Computed values

At the r²SCAN level, a Ga atom (bonded to 4 O; 3.27 Å from the defect) at interstitial H (charge -1; as H on metal; nearest metals In at 1.8 Å, In at 1.9 Å, Zn at 3.0 Å, In at 3.2 Å and Ga at 3.2 Å) in amorphous mixed oxide of indium, gallium and zinc in the atomic proportions 3:2:1 (remark: not checked against measurements; a learned potential made the glass; usually not the lowest form at this charge; includes a lasting rearrangement of the glass; without the cell's charged background, about 0.2 eV higher per unit of positive charge; with the core hole its sign may differ) shows an initial-state gallium 1s core-electron binding energy minus its mean value in the film without defects of -0.09 eV and a Ga 1s binding energy shift without final-state effects, relative to the same atom in the absence of the defect of -0.08 eV.